Simulation summary

rhombohedral S1 Se1 W1 (R3m) / PET-MAD-S 1.6+D3(BJ) (machine-learned potential) / average volume per atom: 19.2 Å³/atom
cubic Ir2 Sr1 (Fd-3m), Cu-for-Ir substitution (CuIr), 1 in 16 / r2SCAN / DOS within ~0.4 eV of E_F: 0.775 states/eV per atom
trigonal K1 Na2 Nb3 S9 (P3m1) / PBE (remark: doubtful: the cell and its end members may not have kept one structure) / mixing energy relative to KNbS3 and NaNbS3 in the R3m structure: 0.712 meV/atom
CsCl-type ruthenium monosilicide(110) slab, 6.2 Å film / PBEsol / DOS within ~0.2 eV of E_F: 0.521 states/eV per atom
Mo2SSe2Te (P3m1), Br substituting for Se (site 1 of 2), 1 in 8 / PBE+D3(BJ) / substitution energy: 1.01 eV
hexagonal lanthana(0001) slab, 18.6 Å film / PBE / surface energy σ: 0.63 J m⁻²
orthorhombic Ga1 N4 Sc3 (Pmm2), Si-for-Ga substitution (SiGa), 1 in 4 / LDA (remark: doubtful: it includes the strain energy of another functional's geometry) / substitution energy: -0.67 eV
orthorhombic Hf1 O8 Ti2 V1 (Cmmm), neutral O vacancy (Vac_O) (next to 1 Hf and 2 Ti), 24-atom cell / LDA / average outward relaxation of the first-neighbor shell around the defect: 0.298 Å / maximum change in position of a host atom: 0.419 Å